DFT results

r2SCAN+U predicts that monoclinic CaMn(SO4)2 (C2/m) has a shear modulus of 32.6 GPa, a Young's modulus of 82.5 GPa, a Poisson ratio of 0.26, a density of 3.07 g/cm³, a hydrostatic bulk modulus of 54.2 GPa and a universal anisotropy index of 0.99.
r2SCAN+U predicts that monoclinic NaCrF4 (P2_1/c) has a shear modulus of 19.0 GPa, a Young's modulus of 50.6 GPa, a Poisson ratio of 0.33, a density of 3.37 g/cm³, a hydrostatic bulk modulus of 47.8 GPa and a universal anisotropy index of 5.6.
r2SCAN+rVV10 predicts that LaMnSb2 (P4/nmm) has a shear modulus of 41.5 GPa, a Young's modulus of 103 GPa, a Poisson ratio of 0.24, a density of 6.89 g/cm³, a hydrostatic bulk modulus of 65.6 GPa and a universal anisotropy index of 0.15.
r2SCAN gives orthorhombic Hf2NbCo2 (Immm) a shear modulus of 49.0 GPa, a Young's modulus of 134 GPa, a Poisson ratio of 0.37, a density of 11.5 g/cm³, a hydrostatic bulk modulus of 170 GPa and a universal anisotropy index of 0.31.
r2SCAN+rVV10 gives triclinic C18H24O2 (P-1) a shear modulus of 6.7 GPa, a Young's modulus of 17.2 GPa, a Poisson ratio of 0.29, a density of 1.28 g/cm³, a hydrostatic bulk modulus of 11.6 GPa and a universal anisotropy index of 4.5.
r2SCAN+rVV10 predicts that orthorhombic AgAlTe2 (Pmn2_1) has a shear modulus of 15.0 GPa, a Young's modulus of 40.5 GPa, a Poisson ratio of 0.35, a density of 5.31 g/cm³, a hydrostatic bulk modulus of 44.7 GPa and a universal anisotropy index of 0.78.
r2SCAN predicts that hexagonal Hf3Al3C5 (P6_3/mmc) has a shear modulus of 174 GPa, a Young's modulus of 411 GPa, a Poisson ratio of 0.18, a density of 8.60 g/cm³, a hydrostatic bulk modulus of 212 GPa and a universal anisotropy index of 0.03.
r2SCAN+U+rVV10 gives triclinic Mn(N2H5)2(SO4)2 (P-1) a shear modulus of 19.3 GPa, a Young's modulus of 50.3 GPa, a Poisson ratio of 0.30, a density of 2.39 g/cm³, a hydrostatic bulk modulus of 40.2 GPa and a universal anisotropy index of 1.7.
r2SCAN gives TaV2InC2 (P63/mmc) a shear modulus of 126 GPa, a Young's modulus of 307 GPa, a Poisson ratio of 0.22, a density of 9.19 g/cm³, a hydrostatic bulk modulus of 181 GPa and a universal anisotropy index of 0.07.
r2SCAN predicts that Y2WCoSi2C (Cm) has a shear modulus of 67.6 GPa, a Young's modulus of 173 GPa, a Poisson ratio of 0.28, a density of 7.02 g/cm³, a hydrostatic bulk modulus of 131 GPa and a universal anisotropy index of 0.70.
r2SCAN gives triclinic RbC2N7O6 (P-1) a shear modulus of 5.8 GPa, a Young's modulus of 14.7 GPa, a Poisson ratio of 0.27, a density of 2.31 g/cm³, a hydrostatic bulk modulus of 10.5 GPa and a universal anisotropy index of 0.28.
r2SCAN gives tetragonal Co4NiPt4 (I4/mmm) a shear modulus of 84.8 GPa, a Young's modulus of 227 GPa, a Poisson ratio of 0.34, a density of 15.2 g/cm³, a hydrostatic bulk modulus of 232 GPa and a universal anisotropy index of 1.1.
r2SCAN predicts that MgIrZn4 (P6/mmm) has a shear modulus of 63.3 GPa, a Young's modulus of 161 GPa, a Poisson ratio of 0.27, a density of 9.16 g/cm³, a hydrostatic bulk modulus of 113 GPa and a universal anisotropy index of 0.15.
r2SCAN predicts that tetragonal Mn2Co5SiB2 (P4/mbm) has a shear modulus of 132 GPa, a Young's modulus of 334 GPa, a Poisson ratio of 0.26, a density of 7.66 g/cm³, a hydrostatic bulk modulus of 235 GPa and a universal anisotropy index of 0.29.
r2SCAN gives CaNi5Zn7 (Imm2) a shear modulus of 53.0 GPa, a Young's modulus of 139 GPa, a Poisson ratio of 0.31, a density of 7.48 g/cm³, a hydrostatic bulk modulus of 121 GPa and a universal anisotropy index of 0.76.
r2SCAN predicts that tetragonal Ba5Zn4Al (P4/mmm) has a shear modulus of 16.2 GPa, a Young's modulus of 39.6 GPa, a Poisson ratio of 0.22, a density of 4.73 g/cm³, a hydrostatic bulk modulus of 23.4 GPa and a universal anisotropy index of 0.27.